Computed values

Ti2WC3 (space group I4/mmm) | PBE | ρ_calc: 8.541 g/cm^3 | mean distance to the closest neighbouring atom: 2.151 Å | a: 3.075 Å | cell length c: 12.97 Å | average Ti-site bond length (6 nearest neighbors): 2.172 Å
CdAlZr4 (space group P-6m2) | PBEsol | ρ_calc: 6.744 g/cm^3 | mean distance to the closest neighbouring atom: 2.811 Å | a: 4.909 Å | cell length c: 5.950 Å | average Cd-site bond length (11 nearest neighbors): 3.087 Å